{"formula": "O vacancy near the interface between monoclinic HfO2(001) and amorphous SiO2, HfO2 on top", "case": "0.5 Å into the monoclinic HfO2 from interface 2, total charge 0, reaction: the O vacancy + H2 → 2 H on its cations", "xc": "RPBE", "remark": "one path at one site in one model; the start is hardly a minimum; not checked against measurements", "ETS − EIS [eV]": 0.00, "ΔE_rxn [eV]": -2.23}
{"formula": "Si", "case": "(Te_{Si} + B_{Si}) complex, charge 0, spin 1/2, about Cs symmetry, nucleus: Si with 4 Si at 2.35 to 2.36 Å, 5.78 Å from the atom with the most spin, mean of 4 alike", "xc": "r²SCAN on HSE06 geometries", "remark": "the cell is far too small for this state; sensitive to the k-mesh", "net unpaired spin inside the atomic Voronoi polyhedron [electrons]": 0.006}
{"formula": "single W adatom on Mg-substituted Ru(0001) (Mg in 1/4 of the top layer)", "xc": "DFT (PBEsol)", "remark": "the added element's arrangement is assumed", "nearest-neighbour distance to Ru at the saddle point for the most facile hop [Å]": 2.19, "hTS of the easiest hop (zero at the clean surface's outermost atom) [Å]": 1.09, "QTAIM (Bader) charge at the saddle point of the lowest-barrier hop [e]": 0.12, "adatom spin moment magnitude (Hirshfeld) at the lowest-barrier hopping saddle point [μB]": 0.00}
{"formula": "an extra V atom in amorphous TaC", "case": "relaxed from the largest voids, mean over sites", "xc": "RPBE on r²SCAN geometries", "remark": "not checked against measurements; a learned potential made the glass; an estimate, as the glass settled further at some sites; the glass settled further at some sites", "incorporation energy with respect to bulk V [eV]": -1.09}
{"formula": "Al on Zn's site with added H near the interface of amorphous Al2O3 on ZnO(11-20)", "case": "2.3 Å into the ZnO from interface 1", "xc": "hybrid DFT (HSE06)", "remark": "one site in one model; not checked against measurements", "H dissociation energy to an interstitial site 5.5 Å into ZnO, EF at EV of ZnO (positive if bound) [eV]": 0.41, "H binding energy, interstitial reference 5.5 Å into the ZnO (positive = bound), EF at the ZnO midgap [eV]": 0.41, "energy gained by moving H from an interstitial site 5.5 Å into ZnO to the bound site, EF at the conduction-band edge of ZnO [eV]": 0.41}
{"formula": "HfAu3", "sg": "Pmmn", "case": "with the a axis shorter than b", "xc": "DFT (r2SCAN)", "remark": "not checked against measurements", "ρ₀λ product along a (constant mean free path approximation) [×10⁻¹⁶ Ω m²]": 16.2, "resistivity–mean free path product for transport along b, constant-λ approximation [×10⁻¹⁶ Ω m²]": 9.44, "ρ₀λ product along c (constant mean free path approximation) [×10⁻¹⁶ Ω m²]": 22.2, "ρλ averaged over directions at constant λ [×10⁻¹⁶ Ω m²]": 14.1}
{"formula": "SiO2(101) (α-cristobalite, 4.9 single silanols/nm²)", "case": "band of the Si-O stretch of O bonded to Hf and Si (mixed with the Hf-O stretch of O bonded to Hf and Si; one mode per cell) at the reacting site before the step O-HfCl3* + Me2NNH2 → O-HfCl2(NHNMe2)* + HCl (earlier: HfCl4 binds at O-H and loses Cl as HCl), 1.6 nm² cell", "xc": "r²SCAN+rVV10", "remark": "not checked against measurements", "absolute IR intensity A per cell (E-field perpendicular to the surface) [km/mol]": 410}
{"formula": "a shorted capacitor of polar (Pca21) Hf0.5Zr0.5O2 (001) between Cu(110) electrodes", "case": "8 cation planes thick, ordered alloy, fcc Cu strained to fit the film, abrupt single-domain model, polarization counted from cubic fluorite", "xc": "PBEsol on r²SCAN+rVV10 geometries", "remark": "the same calculation in HSE06 missed its lab check", "electron SBH at the interface on the head side of the polarization vector [eV]": 1.98, "hole Schottky barrier height with polarization pointing toward the interface [eV]": 2.05}
{"formula": "gaseous Cu(CO)3", "case": "name: tricarbonylcopper", "xc": "binary-encounter-Bethe (BEB) theory on G0W0 levels//ωB97X-D3(BJ)", "remark": "not checked against measurements", "peak electron-impact total ionization cross section (TICS) [Å²]": 12.8, "electron energy at the peak of the ionisation cross section [eV]": 98}
{"formula": "tetragonal TiAl3", "sg": "#139", "case": "interstitial Br (Br_{i}) diffusion, at rest Br takes a site of Al and pushes that atom out, in the fastest direction, within the (001) plane, under 1 bar of Br2, as if the solution stayed dilute and no compound formed", "xc": "RPBE + harmonic transition-state theory on rescaled r²SCAN geometries and vibrations", "remark": "not checked against measurements; one saddle of the network is mostly a move of host atoms, with an assumed prefactor", "log₁₀ of the permeability Φ (atoms m⁻¹ s⁻¹) at 100 °C": -60.2, "log₁₀ of the permeability Φ (atoms m⁻¹ s⁻¹) at 400 °C": -25.7, "log₁₀ of the permeability Φ (atoms m⁻¹ s⁻¹) at 800 °C": -9.6}
{"formula": "protolysis of Al(CH3CH(CH3)O)(CH3)(OH) by H2O in the gas phase, giving Al(CH3CH(CH3)O)(OH)2 and CH4", "xc": "CCSD(T)//ωB97X-D3(BJ)", "remark": "the same calculation in ωB97M-V missed its lab check on activation energies", "enthalpy of the singlet transition state relative to the separated reactants at 298 K [kJ/mol]": 0.9}
{"formula": "Ga3AlP4", "sg": "P-43m", "case": "Ce on Ga's site, an ordered alloy, with the pure elements as reservoirs", "xc": "rev-vdW-DF2 with HSE06 band edges", "remark": "not checked against measurements", "ΔHf (EF = E_VBM + Eg/2) [eV]": 1.12, "thermodynamically stable charge state at EF = E_VBM + Eg/2 [e]": 0.00}
{"formula": "cleavage of the Ge–O bond by H3PO4 in water for the Ge(SiH3)3-OH cluster model of SiGe", "case": "3 further explicit waters, etchant at 1 mol/L, direct path with no adduct", "xc": "LC-ωPBE-D3(BJ)/SMD//B3LYP-D4", "remark": "this method missed its lab check", "free energy of activation ΔG_act (25 °C, max. rise from reactants or any prior minimum) [kJ/mol]": 45.9, "common logarithm of the transition-state theory (TST) rate per bond per second in 1 molar etchant at 25 °C": 4.7}
{"formula": "cubic MgZn3Se4", "sg": "#215", "case": "Ge_{Zn} defect, an ordered alloy", "xc": "DD-RSH-CAM", "remark": "a charge may not be stable", "PL FWHM (300 K, electron capture, initial charge +2) [eV]": 0.46}
{"formula": "dissociation step H2(a) → 2 H(a) over Ir(211) with a Cp ligand density of 2.2 nm⁻²", "case": "1.82 nm² cell", "xc": "rev-vdW-DF2", "remark": "this method missed its lab check on clean surfaces' barriers; the saddle is mainly another motion than the bond's breaking; the clean surface's value is doubtful; the clean surface's cell may differ in width", "ΔEa,app (covered − clean), with gas-phase reference states [eV]": -0.06}
{"formula": "decomposition of the NO adsorbate to N and O adatoms on mixed Si/Ti-terminated Ti5Si3(0001)", "xc": "harmonic transition-state theory on optB88-vdW//rev-vdW-DF2", "remark": "the same calculation in rev-vdW-DF2 missed its lab check on barriers; the program warned about an electronic state; an adsorbed atom has sunk below the surface", "common logarithm of the rate constant of the back reaction in s⁻¹ per site, at 300 °C and unit coverages": -45.8}